HSE06 predicts that the (10-11) facet of Ba₄PtO₆ (R-3c) (top layer O, then 2 Ba, from the bulk band edges) has an electron affinity χ of -0.2 eV.
r2SCAN predicts that the (10-10) surface of LaRh3Ga2 (P6/mmm) (ending in Ga over 2 Rh and, on the other side, ending in LaRh over Ga) has an averaged surface energy E_surf of 1.67 J/m^2 and an average isotropic surface stress (positive = tensile) of 0.9 N/m.
r²SCAN with HSE06 band edges predicts that the Cl_O defect in KTaP₂O₆(P₂O₇) (P2₁2₁2₁) (site 4a at 0.1 0.4 0.92) (remark: further charges may be stable) has a PL FWHM (300 K, hole capture, initial charge 0) of 0.78 eV.
r²SCAN with HSE06 band edges gives the Ti_Nb defect in ferroelectric lithium niobate (remark: further charges may be stable) a ZPL energy for electron capture by the 0 charge state of 3.93 eV, a Franck-Condon shift dFC for capture of an electron by a center of charge 0 of 1.29 eV, an average phonon energy ⟨ħω⟩ for electron trapping at a defect of charge 0 of 57 meV, a Huang–Rhys factor S (lower bound, electron capture, q = 0) of 22.7, a classical nonradiative multiphonon (NMP) barrier for electron capture in charge state 0 of 1.36 eV and a luminescence band maximum for radiative capture of an electron by the defect with charge 0 of 2.65 eV.